1. cubic In₂O₃, fluorine interstitial defect, charge 0, spin 1/2, about C1 symmetry, nucleus: In with 6 O at 2.16 to 2.26 Å and 1 F at 2.17 Å, 2.17 Å from the atom with the most spin: HSE06 e²Qq/h of ¹¹⁵In -105 MHz, η 0.56, net spin within the atom's Voronoi cell -0.004 electrons, s-orbital spin population in the atom's PAW sphere -0.003 electrons, p-projected spin magnetization within the atom's PAW sphere -0.004 electrons
2. InGaZnO₄ (space group P2/m, #10), hafnium substitutional on indium next to an indium-site vacancy, Ga and Zn ordered in rows, charge -1, spin 1/2, on the In site with 6 O at a mean 2.19 Å and the In site with 6 O at a mean 2.19 Å, about C1 symmetry, nucleus: In with 6 O at 2.13 to 2.21 Å, 5.06 Å from the atom with the most spin: HSE06 (remark: the sign means little, as η is near 1) e²Qq/h of ¹¹⁵In 154 MHz, η 0.94